{"compound": "TaPd", "space_group": "P4/nmm", "system": "(100) surface, 9.8 Å film", "method": "rVV10", "remark": "doubtful: it includes the strain energy of another functional's geometry", "surface energy σ [J m⁻²]": 2.65}
{"compound": "Sr2CdO3", "space_group": "P-3m1", "system": "(11-20) surface, 10.6 Å film", "method": "HSE06 hybrid DFT", "surface energy σ [J m⁻²]": 1.08}
{"compound": "Mo5 Ta1", "space_group": "P-3m1", "system": "(10-10)-oriented surface, 7.7 Å film", "method": "HSE06 hybrid DFT", "remark": "doubtful: it includes the strain energy of another functional's geometry", "surface energy σ [J m⁻²]": 3.43}
{"compound": "Li1 Na1 Se2 Zn1", "space_group": "C2/m", "system": "(010)-oriented surface, 4.0 Å film", "method": "SevenNet-0 (machine-learned potential)", "surface energy σ [J m⁻²]": 0.34}
{"compound": "Ag2 Br4 Pb1", "space_group": "C2/m", "system": "(010)-oriented surface, 11.2 Å film", "method": "HISS", "remark": "doubtful: it includes the strain energy of another functional's geometry", "surface energy σ [J m⁻²]": 0.17}
{"compound": "Co1 Ge2 Sr1", "space_group": "R-3m", "system": "(11-20)-oriented surface, 4.0 Å film", "method": "r2SCAN meta-GGA", "remark": "doubtful", "surface energy σ [J m⁻²]": 0.88}
{"compound": "Cu1 Hf4 Rh1", "space_group": "P4/mmm", "system": "(101)-oriented surface, 12.2 Å film", "method": "r2SCAN+SOC", "remark": "doubtful: it includes the strain energy of another functional's geometry", "surface energy σ [J m⁻²]": 2.31}
{"compound": "C2 Mo1 Ti1", "space_group": "R-3m", "system": "(10-10)-oriented surface, 3.5 Å film", "method": "BEEF-vdW", "remark": "doubtful: it includes the strain energy of another functional's geometry", "surface energy σ [J m⁻²]": 2.66}
{"compound": "Al1 Mg2 Pd1", "space_group": "P6_3/mmc", "system": "(0001)-oriented surface, 17.2 Å film", "method": "BLYP", "remark": "doubtful: it includes the strain energy of another functional's geometry", "surface energy σ [J m⁻²]": 0.53}
{"compound": "cubic HgF2", "system": "(110)-oriented surface, 21.5 Å film", "method": "MACE-MPA-0+D3(BJ) (machine-learned potential)", "surface energy σ [J m⁻²]": 0.56}
{"compound": "Al3 Co1 Cu1 Ni1", "space_group": "P4mm", "system": "(110)-oriented surface, 4.1 Å film", "method": "SOGGA", "remark": "doubtful: it includes the strain energy of another functional's geometry", "surface energy σ [J m⁻²]": 2.02}
{"compound": "Bi2 Hg1 Sn2", "space_group": "P-1", "system": "(100)-oriented surface, 13.2 Å film", "method": "DFT-LDA", "surface energy σ [J m⁻²]": 0.67}
{"compound": "Al2 Ga1 Mg2", "space_group": "P2/m", "system": "(100)-oriented surface, 13.0 Å film", "method": "r2SCAN+D3(BJ)", "remark": "doubtful: it includes the strain energy of another functional's geometry", "surface energy σ [J m⁻²]": 1.03}
{"compound": "TaPd5Zn4", "space_group": "P4/mmm", "system": "(110) surface, 6.0 Å film", "method": "r2SCAN meta-GGA", "surface energy σ [J m⁻²]": 1.67}
{"compound": "Ba1 Pt3", "space_group": "R-3m", "system": "(11-20)-oriented surface, 9.1 Å film", "method": "r2SCAN meta-GGA", "surface energy σ [J m⁻²]": 1.30}
{"compound": "NiAs-type MgSe", "space_group": "P6_3/mmc", "system": "(10-10)-oriented surface, 10.0 Å film", "method": "HISS+SOC", "remark": "doubtful: it includes the strain energy of another functional's geometry", "surface energy σ [J m⁻²]": 0.67}
{"compound": "Ir2In3", "space_group": "P-3m1", "system": "(0001) surface, 5.5 Å film", "method": "HISS", "remark": "doubtful: it includes the strain energy of another functional's geometry", "surface energy σ [J m⁻²]": 1.25}
{"compound": "Cs1 F1 H2 Na2", "space_group": "Immm", "system": "(010)-oriented surface, 4.6 Å film", "method": "PET-MAD-S 1.6 (machine-learned potential)", "surface energy σ [J m⁻²]": 0.27}
{"compound": "La1 Mg2 Pd1", "space_group": "Cmcm", "system": "(001)-oriented surface, 12.4 Å film", "method": "r2SCAN+SOC", "remark": "doubtful: it includes the strain energy of another functional's geometry", "surface energy σ [J m⁻²]": 0.96}
{"compound": "B6 Tb1", "space_group": "Pm-3m", "system": "(111)-oriented surface, 7.1 Å film", "method": "HSE06 hybrid DFT", "remark": "doubtful: it includes the strain energy of another functional's geometry", "surface energy σ [J m⁻²]": 0.02}
{"compound": "Ga2 Mg1 Ni2 Y1", "space_group": "P-3m1", "system": "(10-10)-oriented surface, 10.8 Å film", "method": "vdW-DF2", "remark": "doubtful: it includes the strain energy of another functional's geometry", "surface energy σ [J m⁻²]": 1.23}
{"compound": "Cd1 Hg2 S1 Te2", "space_group": "Imm2", "system": "(100)-oriented surface, 11.2 Å film", "method": "r2SCAN meta-GGA", "surface energy σ [J m⁻²]": 0.21}
{"compound": "In1 Rh2 Y2", "space_group": "Immm", "system": "(010)-oriented surface, 5.8 Å film", "method": "r2SCAN+D3(BJ)", "surface energy σ [J m⁻²]": 1.69}
{"compound": "Bi1 O6 Pb2 Ru1", "space_group": "P2_1/c", "system": "(001)-oriented surface, 12.5 Å film", "method": "r2SCAN meta-GGA", "remark": "not the ground state", "surface energy σ [J m⁻²]": 0.57}